Simulation summary

r2SCAN run on MoIr5 [Cmmm] finished: total magnetic moment per atom = 0.0 μ_B/atom